{"formula": "CsH8Pd2Rb3", "sg": "P-4", "xc": "HSE06", "calculated smallest direct gap [eV]": 4.277}
{"formula": "Al3GaIn6P10", "sg": "Pm", "xc": "r²SCANh", "calculated smallest direct gap [eV]": 1.995}
{"formula": "PbGe3SSe3", "sg": "Cm", "case": "-2.25% uniaxial strain along [010], other dimensions held", "xc": "HISS", "calculated smallest direct gap [eV]": 1.039, "energy relative to the unstrained structure [meV per atom]": 3.731, "uniaxial stress (tension positive) [GPa]": -2.183}
{"formula": "SrPb5Te6", "sg": "C2/m", "case": "+3% biaxial strain in the (001) plane, other dimensions held", "xc": "LDA", "calculated smallest direct gap [eV]": 1.135}